Calculated properties

bare Si0.5Ge0.5(100), with buckled dimers (p(2×2)), surface Si atom (bonded to 3 Ge, and to C of the adsorbate; 0.4 Å below the adsorbate-free surface's top heavy atom) beside reacted InMe3 (split into CH3In (on Ge and Si), CH3 (on Ge) and CH3 (on Si)), coverage 0.82 per nm² by HSE06 ΔSCF on r2SCAN+rVV10 geometries (remark: its lab check passed, but had no case like this; one random arrangement of the alloy; other products may be lower) → core-level Si 2p3/2 binding energy (from the vacuum level of the adsorbate-free surface, calibrated to one measured line) 104.35 eV, core-level Si 2p3/2 binding-energy shift (relative to the substrate's own line) 0.12 eV
Si(111), with one CH3 on each top Si atom, surface Si atom (bonded to 3 Si, and to O of the adsorbate; 2.0 Å below the adsorbate-free surface's top heavy atom) beside reacted N2O (turned into CH3N2O (with CH3 from the slab, on Si)), coverage 0.87 per nm² by HSE06 ΔSCF on r2SCAN+rVV10 geometries (remark: other products may be lower) → core-level Si 2p3/2 binding energy (from the vacuum level of the adsorbate-free surface, calibrated to one measured line) 104.05 eV, core-level Si 2p3/2 binding-energy shift (relative to the substrate's own line) 0.91 eV
clean NiSi(010) slab (Miller indices referred to the Pnma cell with b shortest), surface Si atom (bonded to 4 Ni and Si, and to Sn of the adsorbate; 0.1 Å above the adsorbate-free surface's top heavy atom) beside intact adsorbed Sn(NMe2)4, coverage 0.44 per nm² by PBEsol ΔSCF on r2SCAN+rVV10 geometries (remark: its lab check passed, but had no case like this; the thin slab distorts; the surface is metastable, as it has a lower form; at best metastable, as a reacted form is lower) → core-level Si 2p3/2 binding energy (from the Fermi level, calibrated to one measured line) 99.28 eV, core-level Si 2p3/2 binding-energy shift (relative to the substrate's own line) -0.49 eV
adsorbate-free Cu(111), Si atom (bonded to 2 H and 2 N, and to 2 Cu of the surface) of intact adsorbed SiH2(NMe2)2, coverage 1.14 per nm² by RPBE ΔSCF on r2SCAN+rVV10 geometries (remark: its lab check passed, but had no case like this) → core-level Si 2p3/2 binding energy (from the Fermi level, calibrated to one measured line) 100.80 eV
clean CoSi2(111) surface with Si–Co–Si trilayer termination, surface Si atom (bonded to 3 Co and 2 Si, and to Cl of the adsorbate; level with the adsorbate-free surface's top heavy atom) beside reacted GaCl3 (split into Cl2Ga (on Co and Si) and Cl (on Co and Si)), coverage 0.91 per nm² by RPBE ΔSCF on r2SCAN+rVV10 geometries (remark: its lab check passed, but had no case like this; other products may be lower) → core-level Si 2p3/2 binding energy (from the Fermi level, calibrated to one measured line) 99.75 eV, core-level Si 2p3/2 binding-energy shift (relative to the substrate's own line) 0.25 eV
bare β-Si3N4(10-10), Si atom (in C3H9Si; bonded to 3 C, and to N of the surface) of reacted SiMe3Cl (split into C3H9Si (on N) and Cl (on Si)), coverage 0.76 per nm² by r2SCAN ΔSCF on r2SCAN+rVV10 geometries (remark: its lab check passed, but had no case like this; other products may be lower) → core-level Si 2p3/2 binding energy (from the vacuum level of the adsorbate-free surface, calibrated to one measured line) 105.98 eV, core-level Si 2p3/2 binding-energy shift (relative to the substrate's own line) -1.41 eV, initial-state part of the Si 2p3/2 shift (relative to the substrate's own line) -1.65 eV, final-state (screening) part of the Si 2p3/2 shift (relative to the substrate's own line) 0.24 eV
adsorbate-free Pt(111), Si atom (in Cl3Si; bonded to 3 Cl, and to Pt of the surface) of reacted Si2Cl6 (split into Cl3Si (on Pt), Cl2Si (on Pt) and Cl (on Pt)), coverage 0.94 per nm² by PBEsol ΔSCF on r2SCAN+rVV10 geometries (remark: its lab check passed, but had no case like this; other products may be lower) → core-level Si 2p3/2 binding energy (from the Fermi level, calibrated to one measured line) 101.39 eV
a-Si2N2O with 1.7 NH2/nm², 3.4 OH/nm² and 3.4 NH/nm², surface Si atom (bonded to O and 2 N, and to C of the adsorbate; 2.0 Å below the adsorbate-free surface's top heavy atom) beside reacted CF2 (inserted into a surface Si-N bond), coverage 0.85 per nm² by PBEsol ΔSCF on r2SCAN+rVV10 geometries (remark: its lab check passed, but had no case like this; one small patch, and a learned potential made the glass; the surface is metastable, as it has a lower form; other products may be lower) → core-level Si 2p3/2 binding energy (from the vacuum level of the adsorbate-free surface, calibrated to one measured line) 106.47 eV, core-level Si 2p3/2 binding-energy shift (relative to the substrate's own line) 0.01 eV
bare InP(110) surface, Si atom (in Cl2HSi; bonded to H and 2 Cl, and to P of the surface) of reacted SiHCl3 (split into Cl2HSi (on P) and Cl (on In)), coverage 0.68 per nm² by PBEsol ΔSCF on r2SCAN+rVV10 geometries (remark: its lab check passed, but had no case like this; other products may be lower) → core-level Si 2p3/2 binding energy (from the vacuum level of the adsorbate-free surface, calibrated to one measured line) 107.08 eV
bare GaN(10-10) surface, Si atom (in H7NSi3; bonded to 3 H and N) of reacted trisilylamine (split into H7NSi3 (on N) and 2 × H (on Ga)), coverage 1.01 per nm² by HSE06 ΔSCF on r2SCAN+rVV10 geometries (remark: its lab check passed, but had no case like this; other products may be lower) → core-level Si 2p3/2 binding energy (from the vacuum level of the adsorbate-free surface, calibrated to one measured line) 106.53 eV
pristine p(2×2)-reconstructed Ge(100) with buckled dimers, Si atom (in Cl5Si2; bonded to 3 Cl and Si) of reacted Si2Cl6 (split into Cl5Si2 (on Ge) and Cl (on Ge)), coverage 0.78 per nm² by PBEsol ΔSCF on r2SCAN+rVV10 geometries (remark: its lab check passed, but had no case like this; other products may be lower) → core-level Si 2p3/2 binding energy (from the vacuum level of the adsorbate-free surface, calibrated to one measured line) 107.36 eV
pristine surface of amorphous Al2O3, Si atom (bonded to 2 H and 2 Cl) of intact adsorbed SiH2Cl2, coverage 0.90 per nm² by HSE06 ΔSCF on r2SCAN+rVV10 geometries (remark: its lab check passed, but had no case like this; one small patch, and a learned potential made the glass; at best metastable, as a reacted form is lower) → core-level Si 2p3/2 binding energy (from the vacuum level of the adsorbate-free surface, calibrated to one measured line) 108.87 eV
Ru(0001) surface with a 1/4 ML p(2×2) oxygen adlayer in hcp hollow sites, Si atom (bonded to H, and to O and 2 Ru of the surface) of intact adsorbed SiH2, coverage 0.99 per nm² by RPBE ΔSCF on r2SCAN+rVV10 geometries (remark: its lab check passed, but had no case like this; a bond of the surface opens) → core-level Si 2p3/2 binding energy (from the Fermi level, calibrated to one measured line) 99.71 eV
hydroxylated monoclinic HfO2(-111), with 2.3 terminal OH and 2.3 bridging OH per nm², Si atom (bonded to 2 H and N, and to 2 O of the surface) of intact adsorbed SiH3(NEt2), coverage 0.76 per nm² by r2SCAN ΔSCF on r2SCAN+rVV10 geometries (remark: its lab check passed, but had no case like this) → core-level Si 2p3/2 binding energy (from the vacuum level of the adsorbate-free surface, calibrated to one measured line) 106.22 eV
adsorbate-free Co(0001), Si atom (in SiH; bonded to H, and to 3 Co of the surface) of the adsorbed product of the step SiH3* → SiH2* + H* (earlier: SiH4 dissociates at its bond to H), coverage 1.19 per nm² by r2SCAN ΔSCF on r2SCAN+rVV10 geometries (remark: its lab check passed, but had no case like this; the product may have lower forms) → core-level Si 2p3/2 binding energy (from the Fermi level, calibrated to one measured line) 99.27 eV
(101) face of alpha-cristobalite SiO2 with 2.4 O-bound trimethylsilyl groups and 2.4 OH groups per square nanometre, surface Si atom (bonded to O and 2 C, and to O of the adsorbate; 1.2 Å below the adsorbate-free surface's top heavy atom) beside reacted COS (turned into C2H3OS (with CH3 from the slab, on Si)), coverage 0.61 per nm² by PBEsol ΔSCF on r2SCAN+rVV10 geometries (remark: its lab check passed, but had no case like this; one of several forms of this termination; other products may be lower) → core-level Si 2p3/2 binding energy (from the vacuum level of the adsorbate-free surface, calibrated to one measured line) 106.65 eV, core-level Si 2p3/2 binding-energy shift (relative to the substrate's own line) -0.93 eV
bare AlN(10-10) surface, Si atom (bonded to 2 H and 2 I, and to N of the surface) of intact adsorbed SiH2I2, coverage 1.08 per nm² by PBEsol ΔSCF on r2SCAN+rVV10 geometries (remark: its lab check passed, but had no case like this; at best metastable, as a reacted form is lower) → core-level Si 2p3/2 binding energy (from the vacuum level of the adsorbate-free surface, calibrated to one measured line) 106.74 eV
clean anatase TiO2(101), Si atom (bonded to N and 3 C) of intact adsorbed SiMe3(NMe2), coverage 0.86 per nm² by HSE06 ΔSCF on r2SCAN+rVV10 geometries (remark: its lab check passed, but had no case like this) → core-level Si 2p3/2 binding energy (from the vacuum level of the adsorbate-free surface, calibrated to one measured line) 106.20 eV
bare GaAs(110) surface, Si atom (in SiH3; bonded to 3 H, and to As of the surface) of the adsorbed product of the step SiH3(NiPr2) → SiH3* + NiPr2*, coverage 0.74 per nm² by PBEsol ΔSCF on r2SCAN+rVV10 geometries (remark: its lab check passed, but had no case like this; the product may have lower forms) → core-level Si 2p3/2 binding energy (from the vacuum level of the adsorbate-free surface, calibrated to one measured line) 105.34 eV
clean (001)-oriented C54 TiSi2 surface, surface Si atom (bonded to Si and 4 Ti, and to Ti of the adsorbate; level with the adsorbate-free surface's top heavy atom; one of 2 alike) beside intact adsorbed Ti(NMe2)4, coverage 0.64 per nm² by RPBE ΔSCF on r2SCAN+rVV10 geometries (remark: its lab check passed, but had no case like this; the thin slab distorts; the surface is metastable, as it has a lower form; partly dissociated, with a bond stretched by over 18%) → core-level Si 2p3/2 binding energy (from the Fermi level, calibrated to one measured line) 99.08 eV, core-level Si 2p3/2 binding-energy shift (relative to the substrate's own line) 0.01 eV
bare Cu2O(111), Si atom (in C6H16NSi; bonded to 2 H and N, and to O and Cu of the surface) of reacted SiH3(NiPr2) (split into C6H16NSi (on Cu and O) and H (on Cu)), coverage 0.81 per nm² by HSE06 ΔSCF on r2SCAN+rVV10 geometries (remark: its lab check passed, but had no case like this; another termination may be more stable; the surface is metastable, as it has a lower form; includes a rearrangement of the slab; other products may be lower) → core-level Si 2p3/2 binding energy (from the vacuum level of the adsorbate-free surface, calibrated to one measured line) 106.88 eV
(0001)-oriented wurtzite-phase ZnO, surface-hydroxylated to 5.6 bridging OH groups/nm², Si atom (in H8NSi3; bonded to 2 H and N, and to O of the surface; Si-N 1.76 Å, Si-surface O 1.69 Å) of reacted trisilylamine (split into H8NSi3 (on O and Zn) and H (on Zn)), coverage 0.92 per nm² by r2SCAN ΔSCF on r2SCAN+rVV10 geometries (remark: its lab check passed, but had no case like this; the slab has an unscreened polarization field; the slab's own field lowers the top's lines by roughly 0.2 eV against the substrate's; other products may be lower) → core-level Si 2p3/2 binding energy (from the vacuum level of the adsorbate-free surface, calibrated to one measured line) 104.98 eV
diamond(100)-2×1, clean, symmetric-dimer model, Si atom (in C2H6ClSi; bonded to 2 C and Cl, and to C of the surface) of reacted SiMe3Cl (split into C2H6ClSi (on C) and CH3 (on C)), coverage 0.99 per nm² by HSE06 ΔSCF on r2SCAN+rVV10 geometries (remark: its lab check passed, but had no case like this; other products may be lower) → core-level Si 2p3/2 binding energy (from the vacuum level of the adsorbate-free surface, calibrated to one measured line) 106.71 eV